(001) face of bare monoclinic WO3, ordered monolayer of the carboxylic acid C3H6O2 (R-COOH → RCOO* + H*, R = ethyl, H* on a surface anion) | r2SCAN+rVV10 on rev-vdW-DF2 geometries (remark: this kind of calculation missed its lab check; at one density or more, protons moved, so the layer isn't quite the equation's product) | optimal packing density in terms of energy per molecule, comparing 1.84 and 3.69: 3.69 molecules/nm²
magnesium–cobalt neutral-atom pair in isolation, lowest state found, head-on (180° c.m. scattering), c.m. energies | scalar-relativistic LDA (remark: not checked against measurements) | distance of closest approach at 1 eV: 1.724 Å | distance of closest approach at 3 eV: 1.575 Å | distance of closest approach at 10 eV: 1.339 Å | distance of closest approach at 30 eV: 1.101 Å | distance of closest approach at 100 eV: 0.862 Å | distance of closest approach at 300 eV: 0.638 Å
Ni at the grain boundary of a Σ7 (321)[-111] symmetric tilt bicrystal of bcc W, occupying W lattice sites, 1.06 solutes per nm² | LAK + Landauer transport (remark: the same calculation in r2SCAN missed its lab check on pure metals' clean boundaries; may not be converged) | increase in resistance-area product over the clean boundary: 0.2 fΩ m² | resistance-area product: 1.58 fΩ m² | electron reflection coefficient R (mean): 53.4 % | specific Landauer conductance (per unit area): 0.3384 ×10¹⁵ S/m²
Ga0.75Sc0.25N (wurtzite), In content 16.7% of cation sites, fully relaxed, single Ga28Sc12In8N48 SQS, single domain | hybrid DFT (HSE06) (remark: not checked against measurements) | C11: 284 GPa | C12: 132 GPa | C13: 115 GPa | C33: 254 GPa | C44: 76 GPa
reaction SiH(NH2)2(g) + e⁻ → SiH(NH2)⁻(g) + NH2(g) | PBE0-D3(BJ)//ωB97X-D3(BJ) (remark: not checked against measurements) | minimum energy thermochemically required for the reaction at 0 K: 2.80 eV
clean GaAs(001)(2×4)-β2, reaction H2O(g) → OH* + H* (dissociative adsorption) at the two atoms of one dimer (bare As and bare As), top-layer dimer, 2.55 nm² cell | ωB97M-V//r2SCAN+rVV10 (remark: not checked against measurements) | adsorption energy of the reactant before it reacts (negative values mean binding): -0.86 eV | product energy referenced to the separated reactants: 1.07 eV
C2H4 adsorbed on the Al/Ni-terminated NiAl(110) surface | optB88-vdW//rev-vdW-DF2 (remark: the same calculation in rev-vdW-DF2 missed its lab check) | chemisorption or physisorption energy (negative if bound): -0.44 eV | formation energy ΔEf with respect to gaseous CH4 and H2: 1.88 eV
O-deficient, Al-doped monoclinic ZrO2 (P21/c), 6.25% of cation sites holding Al and 1.56% of O sites empty for charge neutrality, unstressed, disorder represented by a single Zr30Al2O63 quasirandom cell | DFT (r2SCAN) (remark: not checked against measurements) | average high-frequency dielectric constant ε∞: 4.72